With optB86b-vdW, we obtain for wurtzite CdS [P63mc] (-0.75% uniaxial strain along [1-100]) a lowest optical phonon at the zone centre (negative if imaginary) of 40.55 cm⁻¹.
Calculations on trigonal ordered Sn0.25Si0.25Ge0.5 [P3m1] (uniaxial [1-100] strain of +4.5%) with GFN1-xTB (tight binding) yield a lowest optical phonon at the zone centre (negative if imaginary) of 25.84 cm⁻¹.
Calculations on BaSrMgAs2 [Cmc21] (at 1.5 GPa) with DFT-PBEsol yield a lowest optical phonon at the zone centre (negative if imaginary) of 66.08 cm⁻¹.
With DFT (LDA), we obtain for BaCu2Al [R-3m] (+1.5% uniaxial strain along [0001]) a lowest optical phonon at the zone centre (negative if imaginary) of 59.42 cm⁻¹.
With DFT-PBEsol, we obtain for Si3Ge2Sn [I-4m2] (-2.4% uniaxial strain along [001]) a lowest optical phonon at the zone centre (negative if imaginary) of 59.09 cm⁻¹, a mean lattice thermal conductivity at 300 K of 22.51 W/(m K), a lattice thermal conductivity across the c axis at 300 K of 26.67 W/(m K) and a mean lattice thermal conductivity at 300 K with a single isotope of each element of 24.57 W/(m K).
With HSE12, we obtain for β-Fe2Ge (remark: doubtful) a lowest optical phonon at the zone centre (negative if imaginary) of -281.9 cm⁻¹.
With DFT-HSE06, we obtain for tetragonal ZnCoMn2 [P4mm] (+1.5% (100) biaxial strain) a lowest optical phonon at the zone centre (negative if imaginary) of 137.7 cm⁻¹.
Calculations on orthorhombic Au2K [Imma] with DFT-HSE06 yield a lowest optical phonon at the zone centre (negative if imaginary) of 39.13 cm⁻¹.